Q: What does GGA-PBEsol give for ordered In₀.₂₅Al₀.₇₅P [P4̄m2]?
A: The calculated minimum direct band gap is 1.464 eV.

Q: What does LDA give for AlInTe₄Zn [I4̄]?
A: The calculated minimum direct band gap is 0.969 eV.

Task: estimate the HSEsol result for HInRbSb [P3m1].
Answer: calculated minimum direct band gap 1.171 eV

Q: What does HSE give for Cl₆Na₂PbSr [R3] ([112̄0], [11̄00] shear strain component = +2.25%)?
A: The calculated minimum direct band gap is 5.376 eV.